Calculated properties

1. orthorhombic Fe2Cu4K2S5 (space group Cmmm): r²SCAN volume 18 Å³ per atom
2. monoclinic MoCdTe2 (space group C2/m): r²SCAN+rVV10 volume 30 Å³ per atom